{"compound": "gas-phase dissociation GaMe3(py) → GaMe2(py) + CH3", "system": "py: pyridine", "method": "ωB97M-V//ωB97X-D3(BJ)", "remark": "not checked against measurements", "bond dissociation energy at 0 K [eV]": 3.09}
{"compound": "gallium zinc oxide (amorphous, 1 Ga per 1 Zn)", "system": "Zn atom (neighbours O at 1.89, 1.92, 2.06 and 2.48 Å; nearest metal Ga at 2.90 Å; 3.07 Å from the defect) at an O vacancy (charge +2; the missing O was bonded to 1 Ga and 3 Zn; nearest metals Ga at 2.2 Å, Zn at 2.7 Å, Zn at 2.8 Å, Zn at 2.8 Å and Zn at 3.1 Å)", "method": "HSE06 ΔSCF on r2SCAN geometries", "remark": "not checked against measurements; a learned potential made the glass; includes a lasting rearrangement of the glass; without the cell's charged background, about 0.2 eV higher per unit of positive charge", "Zn 2p XPS binding energy shift vs. the mean over Zn atoms in the defect-free film [eV]": 0.68}
{"compound": "α-cristobalite SiO2(101) with 4.9 single silanols per nm²", "system": "band of the symmetric C-H stretch of CH2 bonded to two C (mixed with the C-H stretch of CH2 bonded to two C; one mode per cell) at the reacting site after the step O-H* + Ir(MeCp)(chd) → O-Ir(chd)* + MeCpH (chd = 1,3-cyclohexadiene), 1.6 nm² cell", "method": "rev-vdW-DF2", "remark": "the product may have lower forms", "mean bond length ⟨r⟩ of the stretching bonds [Å]": 1.107}
{"compound": "amorphous HfO2 with 6.7 OH per nm²", "system": "Si atom (in Br3Si; bonded to 3 Br, and to O of the surface) of reacted SiBr4 (split into Br3Si (on O) and Br (on Hf)), coverage 0.84 per nm²", "method": "r2SCAN ΔSCF on r2SCAN+rVV10 geometries", "remark": "its lab check passed, but had no case like this; one small patch, and a learned potential made the glass; other products may be lower", "EB(Si 2p3/2) (adsorbate-free surface E_vac = 0, calibrated to one experimental line) [eV]": 107.20}
{"compound": "reaction Mo(PhMe)2(g) + 3 H2(g) → Mo(s) + PhMe(g) + 7/2 C2H4(g)", "method": "optB88-vdW//rev-vdW-DF2", "remark": "this method missed its lab check, putting depositions too far uphill", "electronic energy change of the reaction, ΔE [eV]": -0.15, "Gibbs reaction energy at 200 °C, all gases at 1 bar each [eV]": -0.90, "Gibbs reaction energy at 300 °C, all gases at 1 bar each [eV]": -1.13, "Gibbs reaction energy at 400 °C, all gases at 1 bar each [eV]": -1.35}
{"compound": "chd adsorbed on Ir(111) precovered with 1.9 (Cp) per nm²", "system": "1.61 nm² cell, chd: 1,3-cyclohexadiene", "method": "optB88-vdW//rev-vdW-DF2", "remark": "the same calculation in rev-vdW-DF2 missed its lab check on clean surfaces; the layer has a lower arrangement that the search missed", "ΔE_ads (negative for stable adsorption) [eV]": -2.06}
{"compound": "hafnon (HfSiO4)", "system": "defect pair of antisite Si on the Hf sublattice and antisite Si on the Hf sublattice (Si_Hf–Si_Hf), charge +2, spin 1, about C1 symmetry, nucleus: Si with 4 O at 1.60 to 1.68 Å, part of the defect, 3.99 Å from the atom with the most spin", "method": "PBEsol on HSE06 geometries", "remark": "the isotropic part lacks core polarization", "isotropic hyperfine constant a(²⁹Si) [MHz]": 0.17, "A_dip(²⁹Si) (A∥ = A_iso + 2A_dip) [MHz]": -0.15}
{"compound": "lattice diffusion of Au in Rh", "method": "PBEsol", "remark": "the same calculation in r2SCAN missed its lab check", "relative energy of substitutional Au, referenced to the most stable Au state there [eV]": 0.00, "relative energy of the substitutional Au–vacancy pair on Rh sites, referenced to the most stable Au state there [eV]": 1.79}